Calculated properties

| compound | space group | system | theory | remark | result |
|---|---|---|---|---|---|
| NiAlGe | F-43m, no. 216 | +2.4% uniaxial strain along [110] | MS-PBEl | - | volume per atom 14.8 Å³ per atom |
| Hg₂GeSiAs₄ | I-4, no. 82 | - | SOGGA | - | Voigt–Reuss–Hill shear modulus 30.45 GPa; Young's modulus E in the Hill approximation 79.30 GPa; C11 96.32 GPa; C12 52.66 GPa; C13 54.19 GPa; C33 87.62 GPa |
| La4CS2 | Cmmm | - | r²SCAN | - | mean density of states in a window of roughly ±0.2 eV centred on EF 0.629 states/eV per atom |
| Na₂Se₅ | C2/m, no. 12 | - | r²SCAN | - | volume per atom 25.4 Å³ per atom |
| KTlS | P3m1 | - | LDA | - | hole effective mass mh* harmonically averaged over directions 0.927 m₀; Voigt–Reuss–Hill shear modulus 10.73 GPa; Young's modulus E in the Hill approximation 27.95 GPa; C11 39.32 GPa; C12 13.95 GPa |
| Ca₃PbO₅ | P-43m, no. 215 | - | r²SCAN | - | conduction-band effective mass 0.38 m₀ |
| CuGaSiSe4 | I-4 | - | r²SCAN | without LO-TO splitting | highest phonon wavenumber at q = 0 (without LO–TO splitting) 413 cm-1 |
| rock-salt GeC | Fm-3m | - | PBEsol | - | mean density of states in a window of roughly ±0.2 eV centred on EF 0.423 states/eV per atom; average electron speed at the Fermi level 6.991 10⁵ m/s; relative energy vs. the R3m polymorph 786.9 meV/atom |
| CsRbAu₂Te₂Se₄ | C2, no. 5 | - | r²SCAN | - | volume per atom 34.3 Å³ per atom |
| Zr3GeO8 | I-42m | +2% biaxial strain in the (110) plane, other dimensions held | PBEsol | - | static relative permittivity 26.3 |
| Nb₂O₅ | Ama2, no. 40 | - | HSE06 | - | highest Γ-point phonon frequency of the simulation cell 1042 cm-1 |
| CrCo2Al | I4/mmm | - | HSE06 | - | volume per atom 11.5 Å³ per atom |